Calculated properties

1. Li2N4NpU (I-4m2): DFT-r2SCAN avg. Bader charge (Li) 0.88 e, avg. Bader charge (U) 2.48 e, avg. Bader charge (Np) 2.19 e, avg. Bader charge (N) -1.61 e
2. Ac4Br2PtRh (P2/m): r2SCAN+rVV10 avg. Bader charge (Ac) 1.56 e, avg. Bader charge (Rh) -2.17 e, avg. Bader charge (Pt) -2.29 e, avg. Bader charge (Br) -0.89 e
3. Rb2Ag2GeSe4 (Fddd): r2SCAN+rVV10 avg. Bader charge (Rb) 0.81 e, avg. Bader charge (Ag) 0.24 e, avg. Bader charge (Ge) 0.98 e, avg. Bader charge (Se) -0.77 e
4. C16H17N3O4 (P-1): r2SCAN+rVV10 avg. Bader charge (C) 0.16 e, avg. Bader charge (H) 0.12 e, avg. Bader charge (O) -0.86 e, avg. Bader charge (N) -0.43 e
5. CuPTi (Pnma): DFT-r2SCAN avg. Bader charge (Ti) 1.35 e, avg. Bader charge (Cu) 0.01 e, avg. Bader charge (P) -1.35 e
6. Ga2SY6 (P2_1/c): DFT-r2SCAN avg. Bader charge (Y) 1.15 e, avg. Bader charge (Ga) -2.56 e, avg. Bader charge (S) -1.76 e
7. AmHfKO6Zr (Cm): DFT-r2SCAN avg. Bader charge (K) 0.83 e, avg. Bader charge (Am) 2.06 e, avg. Bader charge (Hf) 2.69 e, avg. Bader charge (Zr) 2.64 e, avg. Bader charge (O) -1.37 e
8. C14H6AgN7O3 (Cm): r2SCAN+rVV10 avg. Bader charge (Ag) 0.69 e, avg. Bader charge (C) 0.48 e, avg. Bader charge (O) -0.57 e, avg. Bader charge (N) -0.95 e, avg. Bader charge (H) 0.15 e
9. In2Se6U3 (C2/m): r2SCAN+rVV10 avg. Bader charge (In) 0.65 e, avg. Bader charge (U) 1.85 e, avg. Bader charge (Se) -1.14 e
10. Ba4F6O (P6_3mc): DFT-r2SCAN avg. Bader charge (Ba) 1.65 e, avg. Bader charge (O) -1.40 e, avg. Bader charge (F) -0.86 e
11. B6Dy2Ni3 (Cmmm): DFT-r2SCAN avg. Bader charge (Dy) 1.72 e, avg. Bader charge (Ni) -0.13 e, avg. Bader charge (B) -0.51 e
12. Ge2MgPd2Sr (P-3m1): DFT-r2SCAN avg. Bader charge (Sr) 1.41 e, avg. Bader charge (Mg) 1.61 e, avg. Bader charge (Pd) -1.03 e, avg. Bader charge (Ge) -0.48 e
13. BaAu2Zn (Pnma): DFT-r2SCAN avg. Bader charge (Ba) 1.31 e, avg. Bader charge (Au) -0.81 e, avg. Bader charge (Zn) 0.31 e
14. Cl5HPu (C2/c): r2SCAN+rVV10 avg. Bader charge (Pu) 2.24 e, avg. Bader charge (H) 0.42 e, avg. Bader charge (Cl) -0.53 e
15. MnSe5Zn4 (P3m1): DFT-r2SCAN avg. Bader charge (Zn) 0.84 e, avg. Bader charge (Mn) 1.12 e, avg. Bader charge (Se) -0.90 e
16. F12Ge5 (P2_1/c): r2SCAN+rVV10 avg. Bader charge (Ge) 1.80 e, avg. Bader charge (F) -0.75 e
17. AuCl6Fe2 (C2): r2SCAN+U+rVV10 avg. Bader charge (Fe) 1.44 e, avg. Bader charge (Au) 0.42 e, avg. Bader charge (Cl) -0.55 e
18. Sc3Se2 (Pnma): DFT-r2SCAN avg. Bader charge (Sc) 1.17 e, avg. Bader charge (Se) -1.75 e
19. C3H18ClLaNO13P3 (Cc): r2SCAN+rVV10 avg. Bader charge (Cl) -0.73 e
20. Mo5Nb6Zn (Immm): DFT-r2SCAN avg. Bader charge (Nb) 0.61 e, avg. Bader charge (Mo) -0.62 e, avg. Bader charge (Zn) -0.53 e
21. Cu2V2O7 (P-1): DFT-r2SCAN avg. Bader charge (Cu) 1.30 e, avg. Bader charge (V) 2.28 e, avg. Bader charge (O) -1.02 e
22. C12H13NO4S (P-1): r2SCAN+rVV10 avg. Bader charge (C) 0.20 e, avg. Bader charge (H) 0.12 e, avg. Bader charge (O) -1.28 e, avg. Bader charge (N) -1.32 e, avg. Bader charge (S) 2.59 e
23. AtCa2NiO6 (P2_1/c): r2SCAN+U avg. Bader charge (Ca) 1.61 e, avg. Bader charge (Ni) 1.38 e, avg. Bader charge (At) 2.90 e, avg. Bader charge (O) -1.25 e
24. vanadium(IV) selenide (VSe2) (C2/m): r2SCAN+rVV10 avg. Bader charge (V) 1.40 e, avg. Bader charge (Se) -0.70 e
25. MgPd4Sn (C2/m): DFT-r2SCAN avg. Bader charge (Mg) 1.61 e, avg. Bader charge (Pd) -0.55 e, avg. Bader charge (Sn) 0.60 e
26. H8MnN4Na2 (P2_1/c): DFT-r2SCAN avg. Bader charge (Na) 0.87 e, avg. Bader charge (Mn) 1.33 e, avg. Bader charge (N) -1.40 e, avg. Bader charge (H) 0.32 e
27. Sc6RuCu5 (Cmmm): DFT-r2SCAN avg. Bader charge (Sc) 1.49 e, avg. Bader charge (Ru) -2.02 e, avg. Bader charge (Cu) -1.39 e
28. WNi2Cu (P4/mmm): DFT-r2SCAN avg. Bader charge (W) 0.53 e, avg. Bader charge (Ni) -0.26 e, avg. Bader charge (Cu) -0.01 e
29. Y11In9Ga4 (Cmmm): DFT-r2SCAN avg. Bader charge (Y) 1.43 e, avg. Bader charge (In) -1.10 e, avg. Bader charge (Ga) -1.43 e
30. Fe3Zn22 (C2/m): DFT-r2SCAN avg. Bader charge (Fe) -0.08 e, avg. Bader charge (Zn) 0.01 e
31. Ag14SbZn (Amm2): DFT-r2SCAN avg. Bader charge (Ag) -0.02 e, avg. Bader charge (Zn) 0.28 e, avg. Bader charge (Sb) 0.02 e
32. AlTi2 (Pnma): DFT-r2SCAN avg. Bader charge (Ti) 0.59 e, avg. Bader charge (Al) -1.17 e